DFT results

With PBEsol, we obtain for AgAuF6 [R-3, No. 148] a computed band gap of 0.30 eV.
With HSE06, we obtain for Au2TiHf [C2/m, No. 12] a computed band gap of 0.00 eV.
With HLE16, we obtain for C2N2Te [Cmce] (at 1.5 GPa) a computed band gap of 2.93 eV.
Calculations on Sc2Si4O11 [P-1, No. 2] (uniaxially strained by +0.8% along [100]) with evGW@r²SCAN yield a computed band gap of 8.28 eV.
With r²SCAN, we obtain for Co5IrTaTi [Pmm2, No. 25] a computed band gap of 0.00 eV.
With HSE06+D3(BJ), we obtain for C10H10AuN2Se8 [P-1, No. 2] (in the C10H10AuN2S8 lattice) a computed band gap of 0.00 eV.
Calculations on NbGaF8 [Cmmm, No. 65] with DD-r²SCANH yield a computed band gap of 8.12 eV.
Calculations on CdTl2GeO4 [I-4, No. 82] (in the K2CdGeO4 lattice) with HSE06 yield a computed band gap of 2.92 eV.